atomic chlorine adsorbed on the clean (0001) facet of Re, areal density of adsorbates: 0.95 nm⁻²; vdW-DF2 (remark: the same calculation in r2SCAN+rVV10 missed its lab check); E_slab+ads − E_slab − E_ads,free -3.29 eV; binding energy relative to ½ Cl2 (negative = more stable than ½ Cl2) -2.16 eV